## Ag2ZnSiTe4 (space group I-42m), neutral Zn-on-Si antisite, 32-atom cell, from the pure elements
LDA results
remark: doubtful: it includes the strain energy of another functional's geometry
formation energy: -0.52 eV

## Ru2CoCu (space group P-6m2)
PBEsol results
density of states within about 0.2 eV of the Fermi level: 1.096 states/eV per atom
mean Fermi velocity: 3.127 10⁵ m/s
spin polarisation near the Fermi level: 20.90 %
shear modulus (Hill average): 107.7 GPa
Young's modulus (Hill average): 284.0 GPa
elastic constant C11: 457.9 GPa

## monoclinic Ge4S2SeTe (space group Cc), substitutional I on the Te site (I(Te)), 1 out of 4
rVV10 results
substitution energy: 0.09 eV

## ZrSi2 (space group C2/c)
r²SCAN results
density of states within about 0.4 eV of the Fermi level: 0.245 states/eV per atom

## rhombohedral Ni2Se3 (space group R-3c), neutral Se-site vacancy (V(Se)), calculated in a cell of 30 atoms
r²SCAN results
mean outward shift of the defect site's first shell of neighbours: 0.084 Å
largest shift of a host atom: 0.147 Å

## orthorhombic Co4Ni3 (space group Immm)
r2SCAN+rVV10 results
density of states within about 0.2 eV of the Fermi level: 0.794 states/eV per atom
spin polarisation near the Fermi level: -66.42 %
largest spin moment on one atom: 1.990 μB

## monoclinic WRu2 (space group C2/c), substitutional Hf on the W site (Hf(W)), 1 out of 16
SOGGA results
density of states within about 0.4 eV of the Fermi level: 0.804 states/eV per atom

## CrAuSe4 (space group P2/m), Ta substituting for Cr, 1 in 4
mBEEF results
remark: doubtful: the moment doesn't fit the electron count, so bands are partly filled on this k-mesh
net spin moment of the cell: 2.685 μB
largest spin moment on one atom: 3.124 μB